First-principles data

regular Si-Si bond with added 2 H near the interface of SiO2 on Si(001), at a depth of 0.2 Å in amorphous SiO₂ from interface 2 | TASK (remark: one site in one model; one charge is only metastable; the passivant doesn't stay bonded at the defect; the same calculation in HSE06 missed its lab check) | energy of the +2/0 charge transition level above the valence-band maximum of silicon -1.26 eV
bare Mo(110) surface, As atom (bonded to 3 H, and to Mo of the surface) of intact adsorbed AsH3, adsorption density 0.89 nm⁻² | RPBE ΔSCF on r²SCAN+rVV10 geometries (remark: not checked against measurements; at best metastable, as a reacted form is lower) | As 3d5/2 binding energy shift relative to As bonded to 3 H in gas-phase AsH₃, with the work function of the adsorbate-free surface added -2.01 eV
an isolated pair of neutral Rh and Pd atoms, lowest electronic state found, relative to the separate atoms | scalar-relativistic Hartree-Fock (remark: not checked against measurements) | V(r = 1.4 Å) 34.66 eV | V(r = 1.5 Å) 22.98 eV | V(r = 1.6 Å) 15.30 eV | V(r = 1.8 Å) 6.655 eV | V(r = 2 Å) 3.047 eV | V(r = 2.2 Å) 1.102 eV
anatase cell of 8 TiO₂ units in which dysprosium replaces 2 of the titanium atoms and 1 oxygen atom is missing, most stable configuration found, cell and ions fully relaxed, P1 symmetry, ideal anatase axes (a ≤ b), single-domain response at fixed strain, T = 0 K | DFT (PBEsol) (remark: the same calculation in r2SCAN+rVV10 missed its lab check; the anatase cell is probably only metastable; the anatase cell is partly reconstructed) | large-signal permittivity along b over ±1 MV/cm 25.6 | b-axis induced polarization at E = 1 MV/cm (stiffer bias polarity) 1.99 μC cm⁻² | energy-storage density W at E = 1 MV/cm (E ∥ b, stiffer polarity) 0.97 J/cm³ | P_ind along b at 1 MV/cm (softer field polarity) 2.37 μC cm⁻² | charged energy density for a b-axis field of 1 MV/cm with the dielectrically softer polarity 1.24 J/cm³
HfO₂(-111) (monoclinic, fluorinated surface, 18.3 F/nm²), ligand transfer F* + Si(CH3)4 → CH3* + SiF(CH3)3, which hands CH3 to a top Hf atom (originally bonded to 5 F and 3 O), 1.31 nm² supercell | transition-state theory on r²SCAN+rVV10 (remark: this method missed its lab check on barriers; a higher saddle may lie on the way; other bonds change too; the products lie above the transition state; the starting site has a lower form; the surface is metastable, as it has a lower form) | log10 r (r in s⁻¹ per free site) from the gas phase at 1 Torr, 150 °C -14.3 | log10 r (r in s⁻¹ per free site) from the gas phase at 1 Torr, 250 °C -11.5 | log10 r (r in s⁻¹ per free site) from the gas phase at 1 Torr, 350 °C -9.5 | log10 of the rate constant (s⁻¹) from the adsorbed state at 150 °C -7.8 | log10 of the rate constant (s⁻¹) from the adsorbed state at 250 °C -4.2 | log10 of the rate constant (s⁻¹) from the adsorbed state at 350 °C -1.8
hydrogenated amorphous silicon carbonitride (SiCN:H) with 39% H (modelled as Si36N22C28H54), reaction Si-C + NH3 → Si-NH2 + H-C of one molecule with one Si-C bond, at one 1.96 Å bond picked for a low transition state, with the attacked Si bonded to 1 N and 3 C, and the leaving C to 1 H and 3 Si at angles of 102°, 111° and 121° to the bond, at the transition state | r²SCAN+rVV10 (remark: the glass is a bond-switching model) | imaginary normal-mode frequency with the remainder of the glass matrix immobilized 141 cm-1 | leaving-group distance d(Si–C_lg) at the attacked Si 3.01 angstrom | distance of the molecule's nitrogen atom from the attacked silicon atom 1.89 angstrom | r(N_mol···H_transferred) 1.03 angstrom | C···H distance (leaving atom to transferred atom) 2.03 angstrom
amorphous SiO2 with 4.1 OH per nm², MoO2Cl2 adsorbed on a full inhibitor layer of 2,2,6,6-tetramethyl-3,5-heptanedione (enol) (bound by Hthd + OH* → C11H19O2* + H2O; 1.4 per nm²), less one molecule per cell,, 1.45 nm² cell | r²SCAN+rVV10 (remark: one patch of a glass that a learned potential made; the slab has a lower form) | shortest molybdenum–oxygen distance, from the molecule to the surface 2.35 angstrom | z-position of the precursor Mo relative to the top heavy atom of the undisturbed layer -0.9 angstrom | adsorbate net charge from Bader analysis -0.06 e
metallic rhodium (Fm-3m), B diffusing interstitially, p(B₂H₆) = p(H₂) = 1 bar, assuming a dilute solution and no compound formation | PBEsol + harmonic transition-state theory on rescaled r²SCAN geometries and vibrations (remark: the same calculation in r2SCAN missed its lab check on diffusivities; beyond the dilute limit, so only a formal value) | log₁₀[Φ/(atoms m⁻¹ s⁻¹)] at 100 °C -0.8 | log₁₀[Φ/(atoms m⁻¹ s⁻¹)] at 400 °C 11.7 | log₁₀[Φ/(atoms m⁻¹ s⁻¹)] at 800 °C 17.7
wurtzite CdS (P63mc), B on S's site | r²SCAN+rVV10 with HSE06 band edges | zero-phonon line for electron capture in charge state +3 1.36 eV | relaxation energy E_rel (electron capture, initial charge +3) 1.21 eV | avg. phonon energy (e⁻ capture at q = +3) 5 meV | lower bound to the Huang-Rhys S factor for electron capture at a centre in charge state +3 262.7 | configuration-coordinate crossing-point barrier for electron capture by the +3 charge state 0.00 eV
capture of a free electron by vapor-phase SiH(NH₂) with dissociation to SiH⁻ + NH₂ | CCSD(T)//ωB97X-D3(BJ) (remark: not checked against measurements) | minimum energy thermochemically required for the reaction at 0 K 3.25 eV
HfCp2Me2 adsorbed on bare TiN(100), molecular adsorption, coverage 0.86 nm⁻² | r²SCAN+rVV10 (remark: the program warned about an electronic state) | d_min(H_ads-Ti_surf) 2.41 angstrom | largest change in Hf-C bond length on adsorption 0.014 angstrom
Y substituting for Hf at the 180° domain wall on (010) in ferroelectric orthorhombic (Pca2_1) HfO₂, with the tetragonal pattern reversed and the polar layers in register, which is locally Pbca, charge -1, defect at (0, 0, 0) of the non-polar parent's cell, one defect per 53 Å² of wall, wall moving with oxygen staying in its cation tetrahedron | LDA on r²SCAN+rVV10 geometries (remark: not checked against measurements) | domain-wall motion barrier without the defect, for the same wall area 1.975 eV
gas-phase ion-pair formation e⁻ + HfEt(NMe2) → HfEt⁺ (rearranged) + NMe2⁻ + e⁻ | r²SCAN-D4//ωB97X-D3(BJ) (remark: not checked against measurements; the spin-orbit correction may lower a closed shell slightly too much) | minimum energy thermochemically required for the reaction at 0 K 9.64 eV
gas-phase dissociative electron attachment e⁻ + Ru(CO)4(CNMe) → Ru(CO)4⁻ + CNMe, CNMe: methyl isocyanide | ωB97M-V//ωB97X-D3(BJ) (remark: not checked against measurements) | minimum energy thermochemically required for the reaction at 0 K -0.14 eV
Os (P63/mmc), free-standing 1.9 nm thick (10-10) film, 16 atomic layers, both faces Os-terminated and cut 0.79 Å above the next layer | PBEsol on rescaled r²SCAN geometries (remark: not checked against measurements) | E − E_bulk per atom at 0 K 0.353 eV atom⁻¹ | excess energy normalized by the nominal surface area at 0 K 3.85 J m-2
ruthenium monoaluminide (Pm-3m), under uniaxial tension along [211], all other stress components relaxed | DFT (PBEsol) | tensile stress (true) at 1% extension 2.91 GPa | tensile stress (true) at 2.5% extension 6.92 GPa | tensile stress (true) at 5% extension 12.7 GPa | tensile stress (true) at 7.5% extension 17.4 GPa | tensile stress (true) at 10% extension 21.0 GPa | tensile stress (true) at 12.5% extension 23.7 GPa